Simulation summary

Crystal & Theory & Remark & Result \\
\hline
Cu$_{2}$O doped to 10^18 cm⁻³ with sodium and grown at 880 °C with the anion chemical potential a fraction 1 of the way from the anion-poor to the anion-rich limit & VASP (PBEsol) & - & acceptor ionization energy 0.145 eV \\
CdTe with 8% MgTe, doped with 10^17 cm⁻³ Na, grown at 800 °C with anion share 0.65 & HSE (33% exact exchange) with PBEsol spin-orbit shift & - & acceptor ionization energy 0.0682 eV \\
GeO$_{2}$ doped to 10^15.5 cm⁻³ with aluminum and grown at 1000 °C with the anion chemical potential a fraction 1 of the way from the anion-poor to the anion-rich limit & HSE (33% exact exchange) with charged-cell correction & - & acceptor ionization energy 0.692 eV \\
ZnTe doped to 10^20.1 cm⁻³ with arsenic and grown at 1000 °C with the anion chemical potential a fraction 0.2 of the way from the anion-poor to the anion-rich limit & HSE (33% exact exchange) with PBEsol spin-orbit shift & - & acceptor ionization energy 0.0481 eV \\
magnesium-doped Ga$_{2}$O$_{3}$ with a dopant concentration of 10^16.7 cm⁻³, annealed at 700 °C after growth at 1000 °C, an anion share of 1 and a hydrogen partial pressure of 10^−2 bar & VASP (PBEsol with hybrid band edges) & hydrogen from H2 or its compound with the anion, whichever gives it the lower chemical potential & acceptor ionization energy 1.14 eV \\
aluminum-doped zinc-blende SiC (N_Al = 10^19.5 cm⁻³, T$_{growth}$ = 1800 °C, anion share = 0.8) & HSE06 defect energies with charge correction & - & acceptor ionization energy 0.0999 eV \\
indium-doped GeO$_{2}$ containing 5 mol% SnO$_{2}$, with a dopant concentration of 10^15 cm⁻³, after growth in 10^0 bar of hydrogen at 800 °C and anion share 1 followed by annealing at 750 °C & VASP (PBEsol with hybrid band edges) & hydrogen from H2 or its compound with the anion, whichever gives it the lower chemical potential & acceptor ionization energy 0.118 eV \\
GaP doped to 10^19.6 cm⁻³ with beryllium and grown at 1000 °C with the anion chemical potential a fraction 0.69 of the way from the anion-poor to the anion-rich limit & HSE (33% exact exchange) with charged-cell correction & - & acceptor ionization energy 0.0392 eV \\
Ga-doped Ge with a doping level of 10^19.75 cm⁻³ and a growth temperature of 800 °C & HSE (25% exact exchange in Si, 33% in Ge) & - & acceptor ionization energy 0.00983 eV \\
zinc-doped GaSb with a dopant concentration of 10^20.03 cm⁻³, annealed at 400 °C after growth at 400 °C, an anion share of 0.85 and a hydrogen partial pressure of 10^−3 bar & HSE (33% exact exchange) with PBEsol spin-orbit shift & - & acceptor ionization energy 0.0106 eV \\
Si, doped with 10^20.4 cm⁻³ B, grown at 1200 °C with 10^−4 bar of hydrogen, annealed at 600 °C & HSE (25% exact exchange in Si, 33% in Ge) & - & acceptor ionization energy 0.0283 eV \\
GaSe doped to 10^16.2 cm⁻³ with cadmium and grown at 750 °C with the anion chemical potential a fraction 0.9 of the way from the anion-poor to the anion-rich limit & HSE06 defect energies with PBEsol spin-orbit shift & - & acceptor ionization energy 0.256 eV \\
Be-doped cubic BN (10^19.3 cm⁻³) grown at 1700 °C with an anion share of 1 & HSE (25% exact exchange, 33% in cubic BN) & - & acceptor ionization energy 0.251 eV \\
4H-SiC with aluminum and germanium doping concentrations of 10^19.6 and 10^19 cm^-3, respectively, grown at 2000 °C and anion share 1 & HSE06 with charged-cell correction & - & acceptor ionization energy 0.213 eV \\
sample of AlN with 10^15.7 Mg and 10^19 In dopant atoms per cubic centimeter that was grown at 900 °C (anion share 1, hydrogen pressure 10^0 bar) before annealing at 600 °C & VASP (PBEsol with hybrid band edges) & hydrogen from H2 or its compound with the anion, whichever gives it the lower chemical potential & acceptor ionization energy 1.22 eV \\
CuGaSe2, doped with 10^16.5 cm⁻³ P, grown at 350 °C with anion share 1 and copper share 0.5 & VASP (PBEsol) & - & acceptor ionization energy 0.0408 eV; log10 of the number of compensating elementary charges per cm³ 18.53 \\